Compound & Symmetry & Theory & Bulk modulus [GPa] \\
\hline
ordered FeGe$_{0.5}$Si$_{0.5}$ & #123 & PBEsol & 229 \\
HfTa$_{4}$Nb$_{5}$ & #123 & PET-OMat-S (machine-learned potential) & 158 \\